Calculated properties

| crystal | space group | case | functional | remark | result |
|---|---|---|---|---|---|
| ZrVS3Se | Pm | +0.75% uniaxial strain along [010] | PBEsol+DMFT | - | maximum dynamically screened moment of a d shell in the paramagnetic state 1.025 μ_B; maximum short-time (τ = 0) d-shell moment 1.950 μ_B; quasiparticle mass renormalisation 1.863 |
| CoFeTi2 | P4/mmm, tetragonal | in the Ti2FeIr lattice | PBEsol+DMFT | - | maximum dynamically screened moment of a d shell in the paramagnetic state 0.475 μ_B; maximum short-time (τ = 0) d-shell moment 1.727 μ_B; quasiparticle mass renormalisation 1.648 |
| Co3Ru4Mo | Cmm2, orthorhombic | under an applied pressure of 3 GPa | PBEsol+DMFT | - | maximum dynamically screened moment of a d shell in the paramagnetic state 0.368 μ_B; maximum short-time (τ = 0) d-shell moment 1.777 μ_B; quasiparticle mass renormalisation 1.450 |
| Ru6FeW | P4/mmm, tetragonal | +2.25% shear, axes [001] and [110] | PBEsol+DMFT | not the ground state | maximum dynamically screened moment of a d shell in the paramagnetic state 1.173 μ_B; maximum short-time (τ = 0) d-shell moment 2.160 μ_B; quasiparticle mass renormalisation 1.622 |
| Ga3NbHf4 | I4/mmm, tetragonal | - | PBEsol+DMFT | - | maximum dynamically screened moment of a d shell in the paramagnetic state 0.018 μ_B; maximum short-time (τ = 0) d-shell moment 1.640 μ_B; quasiparticle mass renormalisation 1.008 |
| Al2Ni2LaMg | P-3m1, trigonal | - | PBEsol+DMFT | - | maximum dynamically screened moment of a d shell in the paramagnetic state 0.052 μ_B; maximum short-time (τ = 0) d-shell moment 0.945 μ_B; quasiparticle mass renormalisation 1.111 |
| Au2Ni5FeN2 | I4/mmm, tetragonal | - | PBEsol+DMFT | - | maximum dynamically screened moment of a d shell in the paramagnetic state 2.563 μ_B; maximum short-time (τ = 0) d-shell moment 2.781 μ_B |
| Pb2NbTaO6 | P4/mmm | at 4 GPa | PBEsol+DMFT | - | maximum dynamically screened moment of a d shell in the paramagnetic state 0.242 μ_B; maximum short-time (τ = 0) d-shell moment 1.516 μ_B; quasiparticle mass renormalisation 1.147 |
| HfVSb | I4/mmm | +1% biaxial strain in the (110) plane | PBEsol+DMFT | - | maximum dynamically screened moment of a d shell in the paramagnetic state 0.249 μ_B; maximum short-time (τ = 0) d-shell moment 1.856 μ_B; quasiparticle mass renormalisation 1.232 |
| Fe4V3 | I4/mmm, tetragonal | +1% biaxial strain parallel to (001) | PBEsol+DMFT | - | maximum dynamically screened moment of a d shell in the paramagnetic state 1.211 μ_B; maximum short-time (τ = 0) d-shell moment 2.054 μ_B; quasiparticle mass renormalisation 2.695 |
| RuSbP | Pmn2_1, orthorhombic | - | PBEsol+DMFT | - | maximum dynamically screened moment of a d shell in the paramagnetic state 0.016 μ_B; maximum short-time (τ = 0) d-shell moment 1.414 μ_B |
| TiVS2Se2 | P-3m1 | - | PBEsol+DMFT | - | maximum dynamically screened moment of a d shell in the paramagnetic state 0.665 μ_B; maximum short-time (τ = 0) d-shell moment 1.952 μ_B; quasiparticle mass renormalisation 1.643 |